First-principles data

crystal & symmetry & functional & cell volume per atom [A^3/atom] \\
\hline
YScAlN$_{3}$ & P3m1, #156 & r²SCAN & 11.4 \\